With DFT-LDA, we obtain for In2SnSTe2 (space group P3m1) (on the lattice of In2GeSTe2) a calculated E$_g$ of 0.00 eV.
Calculations on CaSnTe$_2$ (calcium tin telluride) (space group C2/m) with HSE06 hybrid DFT yield a lattice parameter a of 6.380 angstrom, a cell length b of 6.370 angstrom, a unit-cell edge length c of 6.381 angstrom, a crystal density of 5.302 g/cm³, a nearest-neighbor distance averaged over all atoms of 3.185 angstrom and an avg. distance from Sn to its 6 NNs of 3.188 angstrom.
Calculations on the Ta-Ni-Ir compound Ta$_4$NiIr$_7$ (space group C2/m) with r2SCAN meta-GGA yield an average DOS within approximately ±0.4 eV of the Fermi level of 0.538 states/eV per atom.
With HSE06 hybrid DFT, we obtain for BaNiF6 (space group R-3m) (-1% uniaxial strain along [1-100]) a calculated direct gap E$_g$,dir of 3.877 eV.
Calculations on the Ti-Ru compound Ti$_3$Ru (space group Fm$\bar{3}$m) with HSE12s (remark: doubtful: the cells may be in different spin or electronic states, so their differences needn't come from the stated change) yield an average DOS within approximately ±0.2 eV of the Fermi level of 1.485 states/eV per atom and an average electron speed at the Fermi level of 3.184 10⁵ m/s.
Calculations on CoIr3Sb4S4 (space group R3) with DFT (PBEsol) yield a m$_e$* of 0.44 m₀.
Calculations on ordered Sc$_{0.25}$Ga$_{0.5}$Al$_{0.25}$N (space group Pmm2) (+3% uniaxial strain along [100], other dimensions held) with r2SCAN meta-GGA yield an energy difference ΔE with respect to the unstrained lattice of 10.45 meV atom⁻¹ and a uniaxial tensile stress (negative in compression) of 9.417 GPa.
With r2SCAN+rVV10, we obtain for Sc6Al2O (space group Fm-3m) a calculated E$_g$ of 0.00 eV.
Calculations on TlNaCu$_2$Se$_2$ (thallium sodium copper selenide) (space group P$\bar{3}$m1) with DFT (PBEsol) yield a G$_{Hill}$ of 20.55 GPa, a Young's modulus (Voigt–Reuss–Hill average) of 53.59 GPa, an elastic constant C$_{11}$ of 108.0 GPa, an elastic constant C$_{12}$ of 56.52 GPa, an elastic constant C$_{13}$ of 22.17 GPa and an elastic constant C$_{33}$ of 46.40 GPa.
With r2SCAN meta-GGA, we obtain for Zr$_2$VC (zirconium vanadium carbide) (space group P$\bar{6}$m2) (on the lattice of Zr2TiC) an average DOS within approximately ±0.2 eV of the Fermi level of 1.027 states/eV per atom.
Calculations on Fe$_6$SiGe$_2$ (space group P$\bar{6}$2m) with r2SCAN meta-GGA yield a ΔE$_f$ of -0.08 eV/atom.
With MACE-MPA-0 (machine-learned potential), we obtain for the Hf-Zr-Cu compound HfZrCu (space group P4/nmm) a K$_0$ of 108 GPa.
With PET-OMAD-S (machine-learned potential), we obtain for Mg3Hg3Se5Te (space group P3m1) a G$_{Hill}$ of 11.83 GPa, a Young's modulus (Voigt–Reuss–Hill average) of 32.62 GPa, an elastic constant C$_{11}$ of 66.34 GPa, an elastic constant C$_{12}$ of 38.87 GPa, an elastic constant C$_{13}$ of 31.32 GPa and an elastic constant C$_{33}$ of 68.21 GPa.
Calculations on ordered Hf$_{0.25}$Zr$_{0.5}$Ti$_{0.25}$O$_2$ (space group Pm) (+3% biaxial strain in the (001) plane) with DFT-LDA yield a calculated E$_g$ of 3.19 eV.
With HSE06 hybrid DFT, we obtain for the Fe-Ni-Al compound FeNi$_3$Al$_4$ (space group P4/mmm) a frequency of the lowest Γ-point optical mode (negative values denote imaginary frequencies) of 126.0 cm-1.
Calculations on zinc-blende Si$_{0.5}$Ge$_{0.5}$ (+1.5% shear strain between [001] and [110]) with SevenNet-l3i5 (machine-learned potential) yield an energy difference ΔE with respect to the unstrained lattice of 0.698 meV atom⁻¹ and a shearing stress of 0.681 GPa.